When rhombohedral antimony selenide in R-3m is calculated with r2SCAN+rVV10, the net magnetization is 0.00 Bohr magnetons per atom.
We ran DFT (LDA) on Zn₆Sc₅N₉ in R-3m and found that its net magnetization is 0.00 Bohr magnetons per atom.